Simulation summary

Crystal & Symmetry & Case & Method & Remark & DOS within ~0.2 eV of E$_F$ [states/eV per atom] \\
\hline
AlAu$_5$Mg$_4$ & P4/mmm & (101) surface, 12.7 Å thick film & PBEsol & doubtful & 0.294 \\
SnInCu & P4/nmm & (100) surface, 4.5 Å thick film & N12 & doubtful & 0.349 \\
IrSc$_2$Mg & P4/mmm & - & rev-vdW-DF2 & - & 0.644 \\
GaZn$_3$Ba & I4mm & (100) surface, 4.5 Å thick film & r2SCAN & - & 0.606 \\